## bixbyite In2O3 [#206], Te_O, N↑ − N↓ equivalent to 1 μB at q = +3 and 0 μB at q = +2, higher-lying local minimum at q = +3
HISS results
remark: it has rearranged away from the named sites; one charge is never the lowest (negative U); such values missed their lab check
vertical emission energy for radiative capture of an electron by the defect in charge state +3: 1.21 eV
vertical photoionization energy for electron emission from charge state +2: 3.46 eV

## monoclinic HfO2, W_Hf–V_O complex, O site with Hf coordination number 4 and average bond distance 2.20 Å, supercell moment 1 μB for charge +1, 2 μB for charge 0
HSE results
remark: the host also self-traps holes; such energies were too low in their lab check
vertical transition energy for radiative hole capture, initial charge state 0: 2.90 eV
vertical hole photoionization energy of the defect in charge state +1: 4.59 eV